When Y on In's site in bixbyite In2O3 (Ia-3) (site 24d at 0.28 0 0.25, in the growth that favours it most) is calculated with r²SCAN with HSE06 band edges (remark: further charges may be stable), the E_form (EF at midgap) is 0.25 eV.